Calculations on the gas-phase ligand exchange In(CH3)3 + BCl3 → In(CH3)2Cl + BCl2CH3 with transition-state theory with Eckart tunneling on PBE0-D3(BJ)//ωB97X-D3(BJ) (remark: not checked against measurements) yield a log10 of the bimolecular rate constant in cm³/(molecule·s) at 100 °C (high-pressure limit) of -17.9, a log10 of the bimolecular rate constant in cm³/(molecule·s) at 200 °C (high-pressure limit) of -17.3, a log10 of the bimolecular rate constant in cm³/(molecule·s) at 300 °C (high-pressure limit) of -16.9 and a log10 of the bimolecular rate constant in cm³/(molecule·s) at 400 °C (high-pressure limit) of -16.5.
With r2SCAN+rVV10, we obtain for SiMe2(NMe2)2 adsorbed on bare Cu(111) (coverage 1.14 per nm², intact) a length of the shortest adsorbate-to-surface N-Cu bond of 2.32 angstrom, a largest change in d(Si–N) from the free to the adsorbed molecule of 0.057 angstrom, a largest change in d(C–N) from the free to the adsorbed molecule of 0.034 angstrom and a largest change in d(Si–C) from the free to the adsorbed molecule of -0.016 angstrom.
With ωB97M-V//r2SCAN+rVV10, we obtain for the reaction Zr* + 4 F* + 3 H2(g) → Zr vacancy + ZrH3F(g) + 3 HF(g) at a top Zr atom (originally bonded to already come out onto the surface, 6.4 Å from its site, and has 6 F) on fluorinated monoclinic ZrO2(-111), with 18.0 F per nm² (in a rebuilt form of the surface, 1.33 nm² cell) (remark: r2SCAN+rVV10 missed its lab check on which materials etch; the surface has many rebuilt forms, and lower ones may exist; the surface is metastable, as it has a lower form) a net reaction energy per atom removed of 9.25 eV.
Calculations on gaseous SnF4(CO) (name: carbonyltetrafluorotin) with PBE0-D3(BJ)//ωB97X-D3(BJ) (remark: not checked against measurements; DFT may falsely share the charge between the ion's pieces) yield an AIE (cation is a loosely bound fragment complex) of 12.06 eV.
With harmonic transition-state theory on r2SCAN+rVV10//rev-vdW-DF2, we obtain for the surface reaction MoCl5_ads → MoCl4_ads + Cl_ads on Mo(110) with 3.6 × 10¹⁴ cm⁻² of preadsorbed C2H5 (1.12 nm² of surface per periodic cell) (remark: the same calculation in rev-vdW-DF2 missed its lab check on clean surfaces' barriers; only an estimate, as no saddle converged; may be too fast, as any rise to the separated fragments isn't counted; further bonds break past the saddle) a log₁₀ of the reaction probability per gas-surface collision at 300 °C, without blocking by the layer of 0.0.
With DFT (LDA), we obtain for wurtzite GaN doped with 8.33% La on the cation sites (unstressed, disorder represented by a single Ga44La4N48 quasirandom cell) (remark: not checked against measurements) a thickness coupling coefficient kt² of 2.5 %.
Calculations on Al on Hf's site in a stack of monoclinic HfO2(010) between TiN(001) electrodes (in m-HfO2, 5.7 Å from the outermost atomic plane of the electrode at interface 1, coordinated by 6 O, 9.4×10¹³ cm⁻²) with DFT-HSE06 (remark: one site in one model; includes another atom's leaving its site) yield a ΔN_Bader of the electrode due to the defect (positive for electrons gained) of -0.52, a d(Al–O), shortest bond of the Al atom of 1.82 angstrom and a Bader charge on Al of 2.58 e.
With optB88-vdW//rev-vdW-DF2, we obtain for CCHO on Ru(10-11) (remark: the same calculation in rev-vdW-DF2 missed its lab check) a ΔE_f (vs. CH4(g), H2O(g), H2(g)) of 1.76 eV.
With CCSD(T)//ωB97X-D3(BJ), we obtain for the gas-phase dissociative ionization e⁻ + SnFBr3 → SnFBr2 + Br⁺ + 2 e⁻ (remark: not checked against measurements) an E_th (thermochemical, 0 K) of 14.69 eV.
Calculations on a N monovacancy (VN) in BN in F-43m (lowest formation energy configuration for each q) with DFT-HSE06 (remark: not checked against measurements) yield a lowest eigenvalue of the elastic dipole tensor in charge state 0 (positive for lattice expansion) of -8.7 eV, a median of the three elastic dipole tensor eigenvalues for the defect with charge 0 (positive when the crystal tends to expand) of -8.7 eV and a P_1 in the 0 charge state (elastic dipole principal values ordered P_1 ≥ P_2 ≥ P_3, positive for dilatation of the crystal) of 7.6 eV.
With rev-vdW-DF2//r2SCAN+rVV10, we obtain for the reaction 2 As (top layer) → As2(g) + a dimer vacancy (desorption of a group V dimer) at the two atoms of one dimer (bare As and bare As) on clean In0.5Ga0.5As(001)-(2×4)β2 (top-layer dimer, 2.75 nm² cell) (remark: not checked against measurements; for the first to leave a perfect terrace; one random arrangement of the alloy) a ΔE to the non-interacting products (reaction energy) of 2.81 eV.
With PBEsol (partly with r2SCAN force constants) + T-matrix and Boltzmann transport, we obtain for a Sn-for-Al substitution (SnAl) in wurtzite AlN (+1 charge state, excluding phonon scattering by free carriers, isotropic average) (remark: the same calculation in r2SCAN missed its lab check on dopants that give free carriers; the defect's scattering is probably a little low) a defect concentration for a 10% reduction in lattice thermal conductivity at 300 K of 2.7e+18 cm^-3 and a defect concentration for a 50% reduction in lattice thermal conductivity at 300 K of 5.6e+19 cm^-3.
Calculations on an O atom (bonded to 3 In; 2.94 Å from the defect) at an O vacancy holding one H (charge -1; as H on metal; the missing O was bonded to 3 In and 1 Ga; nearest metals Zn at 1.4 Å, In at 1.8 Å, In at 2.3 Å, Ga at 3.0 Å and Ga at 3.5 Å) in amorphous InGaZnO4 of low density (5.53 g/cm³) with DFT-r2SCAN (remark: such values missed their lab check; a learned potential made the glass; metals trap two of the electrons, and in HSE06 such forms are almost never as stable as charge +1; includes a lasting rearrangement of the glass) yield a C_Q(¹⁷O) of 5.13 MHz and a η (EFG) of 0.63.
Calculations on a free-standing (001) slab, 0.59 nm thick, of NbAs in I41md (asymmetric slab of 4 atomic layers, ordered F adlayer (8.3 atoms/nm²) on the Nb-terminated top surface, 300 K, transport along the higher-conductivity in-plane <100> direction) with PBEsol + non-self-consistent spin-orbit coupling on rescaled r2SCAN geometries (remark: not checked against measurements; functionals differ widely on its moments) yield a Sharvin conductance per width G_Sh/W at a Fermi-level offset of -0.2 eV of 6.21 G₀/nm, a Sharvin conductance per width G_Sh/W at a Fermi-level offset of -0.1 eV of 6.10 G₀/nm, a Sharvin conductance per width G_Sh/W at a Fermi-level offset of +0.1 eV of 5.27 G₀/nm and a Sharvin conductance per width G_Sh/W at a Fermi-level offset of +0.2 eV of 3.71 G₀/nm.
Calculations on the etch step (*O)3SiF + NH3(g) → (*O)2SiF(NH2) + *OH (NH3 breaking the Si-O back bond) on a-SiO2 (4.1 OH/nm²) (at the Si atom initially bonded to one F (1.58 Å) and three O (1.60, 1.61, 1.63 Å), 1.61 Å bond cleaved, 1.45 nm² surface cell) with r2SCAN+rVV10 (remark: one patch of a glass that a learned potential made; one site of one small amorphous model; the reference surface relaxed to a lower form; the surface is metastable, as it has a lower form) yield a vacuum-referenced highest occupied eigenvalue of the slab prior to the step of -8.21 eV, a slab conduction band minimum (CBM) including surface states, relative to vacuum, before reaction of -2.02 eV and a μ_⊥(products adsorbed) − μ_⊥(initial surface) per cell, positive toward the vacuum of 0.32 e Å.
With CCSD(T)//ωB97X-D3(BJ), we obtain for the gas-phase dissociative electron attachment e⁻ + Co(EtCp) → Co + EtCp⁻ (remark: not checked against measurements) an E_th (thermochemical, 0 K) of 1.64 eV.